{"formula": "BaNb2O8Sn", "sg": "C2/m", "xc": "r2SCAN", "hole effective mass along [010] [m_e]": 1.2, "mh at 18° to [001] [m_e]": 4.1, "hole effective mass at 18° from the normal to the bc plane [m_e]": 5.0}
{"formula": "AuI3Rb", "sg": "C2/m", "xc": "r²SCAN+rVV10", "hole effective mass along [010] [m_e]": 0.25, "mh at 6° to [001] [m_e]": 0.36, "hole effective mass at 6° from the normal to the bc plane [m_e]": 3.0}
{"formula": "Ba2N4NaRe", "sg": "P21/m", "xc": "r2SCAN", "hole effective mass along [010] [m_e]": 3.9, "mh at 18° to [001] [m_e]": 8.5, "hole effective mass at 18° from the normal to the bc plane [m_e]": 11}
{"formula": "Cl7In3S", "sg": "P3m1", "xc": "r²SCAN+rVV10", "m* of holes parallel to the (001) plane [m_e]": 35, "mh* (∥ c) [m_e]": 2.5}
{"formula": "C6H12N2O8S2", "sg": "P-1", "xc": "r²SCAN+rVV10", "mh at 3° to [100] [m_e]": 5.1, "hole effective mass at 15° from the b axis [m_e]": 50}
{"formula": "C2EuKO6", "sg": "C2/c", "xc": "r2SCAN", "hole effective mass along [010] [m_e]": 1.4, "hole effective mass at 9° from the normal to the bc plane [m_e]": 2.3, "mh at 9° to [001] [m_e]": 16}
{"formula": "Br2CuLi", "sg": "I-42d", "xc": "r2SCAN", "m* of holes parallel to the (001) plane [m_e]": 4.1, "mh* (∥ c) [m_e]": 2.7}
{"formula": "P3PaSr2", "sg": "C2/m", "xc": "r²SCAN+rVV10", "mh at 7° to [100] [m_e]": 1.9, "hole effective mass along [010] [m_e]": 2.6, "effective hole mass along a direction tilted 7° from the normal to the a–b plane [m_e]": 3.1}